Computed values

We ran r2SCAN on r2SCAN+rVV10 geometries on a surface Ti atom (bonded to 5 N, and to Cl of the adsorbate; 0.1 Å below the adsorbate-free surface's top heavy atom) beside intact adsorbed SiMe3Cl on bare TiN (100) substrate (adsorbed at a surface density of 0.86 × 10¹⁴ per cm²) (remark: at best metastable, as a reacted form is lower) and found that its Bader charge on Ti in the ground state is 1.82 e and its final-state Bader charge of Ti, including the core-hole charge is 1.45 e.